NaCdSb in Pnma, neutral Na vacancy, 24-atom cell, from the pure elements / GGA-PBEsol / formation energy E_f 1.36 eV
NiPt2Pd3Si3 in Amm2 / LDA (remark: doubtful: it includes the strain energy of another functional's geometry) / mixing energy relative to PtPdSi and NiPdSi in the Amm2 structure -29.13 meV/atom